Compound; Symmetry; Functional; Remark; E_form [eV atom⁻¹]
Pb2SnZr3O9; P4/mmm; DFT-PBEsol; -; -2.49
rhombohedral Mn2Fe3Pt3; R3m, #160; DFT-r2SCAN; -; -0.19
monoclinic CoNi5; C2/m, #12; PET-OMat-S (machine-learned potential); -; 0.00
CsRb2AsO4; I-42m; vdW-DF-cx; -; -1.76
BaPdC2O6; R-3m; r2SCAN-L; doubtful: it includes the strain energy of another functional's geometry; -1.57
monoclinic BeZnSi2As4; C2, #5; DFT-r2SCAN; -; -0.28
cubic TaCu; Pm-3m, #221; DFT-r2SCAN; -; 0.20
ZrPd3Si5; Imm2; mBEEF; -; -0.30
tetragonal Ir3Ni; P4/mmm, #123; RPA@PBEsol; doubtful: it includes the strain energy of another functional's geometry; 0.03
trigonal TiCo2Si6; P-3m1, #164; DFT-r2SCAN; -; -0.38
Sc2SbS; R-3m; DFT-r2SCAN; -; -1.58
monoclinic ordered Hf0.6Ti0.4SSe; Cm, #8; vdW-DF-cx; doubtful: it includes the strain energy of another functional's geometry; -1.54
orthorhombic Sc2TiGe; Cmcm, #63; WC; doubtful: it includes the strain energy of another functional's geometry; -0.40
monoclinic La4PTe2S; P2/m, #10; DFT-PBEsol; -; -1.80
V6CrGe; P3; PET-OMat-S (machine-learned potential); -; -0.20
tetragonal Co3FePdNi3; P4mm, #99; DFT-r2SCAN; doubtful: it includes the strain energy of another functional's geometry; 0.01
hexagonal LaFe2Ge; P63/mmc, #194; optPBE-vdW; -; -0.26
trigonal GaAl2P2As; P3m1, #156; PET-MAD-S 1.6 (machine-learned potential); -; -0.62
PtPdSi2; Pmc21; DFT-r2SCAN; -; -0.60
monoclinic LiLa2RuO6; C2/m, #12; DFT-r2SCAN; doubtful: it includes the strain energy of another functional's geometry; -2.76
MgPb3Se2Te2; R3m; DFT-HSE06; -; -0.66
tetragonal TaHf6; I4/mmm, #139; DFT-HSE06; -; 0.16
Cr2CuN; Pmmn; DFT-r2SCAN; doubtful: it includes the strain energy of another functional's geometry; 0.01
rhombohedral KLiInAs; R3m, #160; DFT-HSE06; doubtful: it includes the strain energy of another functional's geometry; -0.47